Formula & System & Method & Remark & Surface-normal component of the infrared intensity per cell [km/mol] \\
\hline
α-cristobalite SiO2(101) with 4.9 single silanols per nm² & band of the Si-O stretch of O bonded to Hf and Si (mixed with the Hf-O stretch of O bonded to Hf and Si; one mode per cell) at the reacting site before the step O-HfCl3* + iPrOH → O-HfCl2(OiPr)* + HCl (earlier: HfCl4 binds at O-H and loses Cl as HCl), 1.6 nm² cell & PBEsol & not checked against measurements & 350 \\